DFT results

At the DFT (r2SCAN) level, Ba$_{2}$Au$_{4}$Zn$_{3}$Sn [P-4m2] shows a permittivity at 633 nm (ε1) of -13 and a permittivity at 633 nm (ε2) of 22. According to DFT (r2SCAN), Ti$_{3}$Ni$_{4}$P$_{4}$ [Pm] has a mean Bader charge (Ti) of 1.49 e, a mean Bader charge (Ni) of -0.10 e and a mean Bader charge (P) of -1.02 e. According to r2SCAN+rVV10, BaCuMgTe$_{3}$ [Cmcm] has a nearest neighbours (Cu–Te) of 2.58 Å, a nearest neighbours (Mg–Te) of 2.94 Å and a nearest neighbours (Ba–Te) of 3.49 Å. According to DFT (r2SCAN), Sr2NpPuO6 [P21/c] has a mean electron effective mass of 8.60 electron masses. According to r2SCAN+rVV10 shifted to the HSE06 gap, Ba$_{3}$Bi$_{2}$ [R-3c] has a computed onset above band gap of 0.13 eV, an onset of direct absorption at 10 per μm of 1.84 eV, a direct absorption at 589 nm of 29 per μm and an efficiency of an ideal solar cell 0.5 μm thick by direct absorption of 27.7 %. At the DFT (r2SCAN) level, La$_{6}$NiRuIn$_{2}$ [R-3] shows a volume of 31.8 Å³ per atom. According to DFT (r2SCAN), Ti$_{4}$NiC$_{2}$ [Cmcm] has a field gradient Vzz (Ni) of -6.82 ×10²¹ V/m², a field gradient's asymmetry (Ni) of 0.18, a quadrupole coupling size (Ni) of 26.7 MHz, a highest NQR line (Ni) of 13.4 MHz, a field gradient Vzz (C) of -0.24 ×10²¹ V/m² and a field gradient's asymmetry (C) of 0.82. According to DFT (r2SCAN), SrCu$_{4}$Zn$_{8}$ [I4/mmm] has a volume of 14.9 Å³ per atom.